Computed values

r²SCAN+D4 gives In3GaSe2S2 (space group P3m1) a calculated VBM–CBM gap of 1.04 eV.
DFT (LDA) predicts that the (11-20) surface of InGaNAs (space group P3m1) (7.4 Å film) has an ionisation energy of 4.87 eV.
DFT (PBEsol) predicts that a (110) surface slab of lanthanum aluminum germanide (~8 Å thick, outermost Al replaced by In) has a WF of 3.70 eV.
DFT (PBEsol) predicts that a CGeSi4(010) slab (space group Imm2, orthorhombic) (3.6 Å thick film) has an ionisation energy of 4.40 eV.
DFT (PBE) predicts that rhombohedral lithium niobate (space group R3c, rhombohedral) has a cell parameter a of 5.190 Å, a length of lattice vector c of 14.02 Å, a ρ of 4.506 g/cm³, an average nearest-neighbour interatomic distance of 1.924 Å and a mean Nb–neighbor distance (3 nearest neighbors) of 1.884 Å. Measurements on it find a = 5.148 Å (trigonal, single crystal) and a density of 4.7 g/cm³ (point group 3m, single crystal).
DFT (PBEsol) gives neutral antisite Cd on the Mn sublattice in CdMnSSe (space group R3m, rhombohedral) (32-atom supercell, referenced to the pure elements) an E_form of -0.26 eV.
DFT (LDA) predicts that zinc blende SiGe has a VRH shear modulus G of 61.98 GPa, an aggregate Young's modulus Y (VRH) of 149.9 GPa, an elastic constant C11 of 148.1 GPa, an elastic constant C12 of 54.75 GPa, an elastic constant C44 of 74.95 GPa and a Poisson's ratio from the Hill-averaged bulk and shear moduli of 0.209.
PET-OMat-S+D3(BJ) (machine-learned potential) gives Cs3KAg4Ti2Te8 (space group Amm2, orthorhombic) a VRH shear modulus G of 10.83 GPa, an aggregate Young's modulus Y (VRH) of 27.97 GPa, a highest Γ-point phonon frequency of the simulation cell of 277.7 cm^-1, a mixing energy relative to Cs2Ag2TiTe4 and K2Ag2TiTe4 in the P42/mcm structure of 3.325 meV atom⁻¹, a Poisson's ratio from the Hill-averaged bulk and shear moduli of 0.292 and a longitudinal acoustic velocity (polycrystalline average) of 2.604 km s⁻¹.